DFT results

ordered Ta$_{0.5}$Nb$_{1.5}$Se [P4mm], (001) biaxial strain, ε = +3% by HSE06+D3(BJ) => computed E$_g$ 0.00 eV
Ti2TaN3 [I4/mmm] by SOGGA => atomic volume 9.7 A^3/atom